DFT results

crystal & symmetry & case & method & remark & ⁵³Cr quadrupole coupling constant [MHz] \\
\hline
MgO & Fm-3m & Cr dopant on a Mg site (CrMg), charge +2, spin 1, about C2h symmetry, nucleus: Cr with 6 O at 1.92 to 1.99 Å, part of the defect and with the most spin & DD-PBE0 on HSE06 geometries & not checked against measurements & 35.1 \\
3C-SiC & F-43m & Cr dopant on a Si site (CrSi), 3C polytype, charge 0, spin 1, about Td symmetry, nucleus: Cr with 4 C at 1.95 Å, part of the defect and with the most spin & DD-PBE0 on HSE06 geometries & not checked against measurements & 0.00 \\